Calculated properties

HISS + transition-state theory with a kT/h prefactor predicts that a Si dangling bond (backed by two Si and one O) near the interface of SiO2 on Si0.75Ge0.25(001) strained to Si (0.7 Å into the Si0.75Ge0.25 from interface 2, total charge 0, reaction: Si• + H2O → Si-OH + H) (remark: one path at one site in one model; the bonds that change differ from those named; the released atom ends up bonded, not free; an end point may not be fully relaxed; only one step of a longer route, starting from an intermediate; not checked against measurements) has a log10 of the reverse-reaction rate per second with zero-point vibrational energy correction, 125 °C of -1.4 and a log10 of the reverse-reaction rate per second with zero-point vibrational energy correction, 400 °C of 4.7.